First-principles data

TiHf$_2$C$_2$ (Pmmn) by r²SCAN => partial DOS of Hf 5d states at E$_F$ per eV and Hf atom 0.30, partial DOS of Ti 3d states at E$_F$ per eV and Ti atom 1.09, partial DOS of C 2p states at E$_F$ per eV and C atom 0.068
ScMgPd (Cmcm) by r²SCAN => stiffness coefficient c$_{44}$ 32.0 GPa, stiffness coefficient c$_{55}$ 49.1 GPa, stiffness coefficient c$_{66}$ 29.1 GPa
SnPtCe (P$\bar{6}$2m) by r²SCAN => partial DOS of Ce 5d states at E$_F$ per eV and Ce atom 0.29, partial DOS of Ce 4f states at E$_F$ per eV and Ce atom 0.28, partial DOS of Pt 5d states at E$_F$ per eV and Pt atom 0.096, partial DOS of Sn 5s states at E$_F$ per eV and Sn atom 0.031, partial DOS of Sn 5p states at E$_F$ per eV and Sn atom 0.12
Ga$_4$AgPd$_3$Y$_2$ (P$\bar{4}$m2) by r²SCAN => width of the hyperbolic frequency range 0.00 eV, average interband ε₂ between 800 and 2500 nm 41
MgPtZn (Imma) by r²SCAN => Im ε$_{inter}$ at ħω = 0.5 eV 52, Im ε$_{inter}$ at ħω = 0.75 eV 51, Im ε$_{inter}$ at ħω = 1 eV 33, Im ε$_{inter}$ at ħω = 1.25 eV 19, Im ε$_{inter}$ at ħω = 1.5 eV 13, Im ε$_{inter}$ at ħω = 2 eV 10
PdEuKO$_3$ (C2/m) by r2SCAN shifted to the HSE06 gap => calculated optical absorption onset relative to E$_g$ 0.22 eV, photon energy hν at the 10 per micron onset of direct absorption 2.34 eV, direct-transition absorption coefficient α(589 nm) 0.00 per μm, ideal PCE at 0.5 μm absorber thickness (direct transitions only) 16.4 %
InY$_4$C$_2$S (P$\bar{6}$m2) by r²SCAN => bulk modulus B$_0$ 87 GPa
CrTi5(PO4)6 (P1) by r2SCAN+U shifted to the HSE06 gap => photon energy hν at the 10 per micron onset of direct absorption 1.34 eV, ideal PCE at 0.5 μm absorber thickness (direct transitions only) 24.3 %
L12 InNi$_3$ by r2SCAN + SOC => magnetic polarization J (spin only) 0.20 T
NbAsF$_{10}$ (P$\bar{1}$) by r2SCAN+rVV10 => B/G 2.05, speed of sound (longitudinal) 2.59 km/s, v$_t$ 1.41 km/s, average sound speed v$_{avg}$ 1.57 km/s, Debye temp. 195 K, κ$_L$,min 0.52 W/(m K)
Bi$_2$PoO$_4$Se (P4/mmm) by HSE06 => calculated smallest direct band-gap energy E$_g$,dir 2.10 eV, calculated band gap with SOC 0.90 eV, calculated spin-orbit-corrected direct band-gap energy 1.64 eV
Na3LiU2S6 (C2/m) by r²SCAN => formation enthalpy -1.71 eV per atom
C$_{18}$H$_{18}$Bi$_2$Br$_6$S$_4$ (P$\bar{1}$) by r2SCAN+rVV10 => CBM effective mass 1.50 m₀
InBi$_3$O$_6$ (R$\bar{3}$) by r2SCAN + SOC => VB spin splitting 0.00 meV, spin-splitting coefficient α$_{VB}$ 0.00 eV Å, conduction band spin-splitting energy 0.00 meV, spin-splitting coefficient α for conduction electrons 0.00 eV Å
Ga$_8$Ag$_3$Mg$_2$ (C2/m) by r²SCAN => Ga–Ga nearest-neighbor distance 2.51 Å, nearest-neighbour bond length d(Ag–Ga) 2.64 Å, nearest-neighbour bond length d(Mg–Ga) 2.74 Å
AlMnFe$_2$ (P4mm) by r²SCAN => Fe 3d orbital occupancy per atom 6.8, occupied Fe 3d band center relative to the Fermi level -2.43 eV, Mn 3d orbital occupancy per atom 5.8, occupied Mn 3d band center relative to the Fermi level -2.46 eV, Al 3p orbital occupancy per atom 2.6, occupied Al 3p band center relative to the Fermi level -3.78 eV
ScYO$_3$ (Ibca) by r²SCAN => B/G 2.20, speed of sound (longitudinal) 7.59 km/s, v$_t$ 4.04 km/s, average sound speed v$_{avg}$ 4.51 km/s, Debye temp. 566 K, κ$_L$,min 1.5 W/(m K)
Sn$_2$Ni$_2$VSc (Pmn2$_1$) by r²SCAN => stiffness coefficient c$_{11}$ 216 GPa, stiffness coefficient c$_{12}$ 87.1 GPa, stiffness coefficient c$_{13}$ 74.5 GPa, stiffness coefficient c$_{22}$ 209 GPa, stiffness coefficient c$_{23}$ 74.6 GPa, stiffness coefficient c$_{33}$ 225 GPa
Pd2OF3 (Pm) by r²SCAN => largest on-site spin moment (sphere-integrated) 1.06 μB
In$_4$SbSe$_3$ (I4/mmm) by r2SCAN+rVV10 => occupied Sb 5p band center relative to the Fermi level -3.25 eV, Se 4p orbital occupancy per atom 4.5, occupied Se 4p band center relative to the Fermi level -3.65 eV
ScSe2Br2 (P-1) by r2SCAN+rVV10 shifted to the HSE06 gap => n (λ = 589 nm, E at 10° to a) 2.75, index of refraction at 589 nm along a principal axis tilted 24° from b 3.02, n(589 nm) at 18° from c 3.58
Ga$_3$KCl$_8$ (C2/m) by r2SCAN+rVV10 => electron effective mass along [010] 1.1 m₀, m$_e$* at 21° from the (100) plane normal 1.3 m₀, electron effective mass at 21° from the c axis 3.0 m₀
ordered Rb$_{1.5}$Na$_{0.5}$BeH$_4$ (P$\bar{3}$m1) by r²SCAN => CBM effective mass 0.60 m₀
OsBa$_3$N$_3$ (P6$_3$/m) by r²SCAN => energy above hull (E$_{hull}$) 0.0 meV/atom, E$_{coh}$ 4.79 eV per atom, density ρ 6.58 g/cm³, formation energy E$_f$ calculated with spin–orbit coupling (SOC) -0.698 eV per atom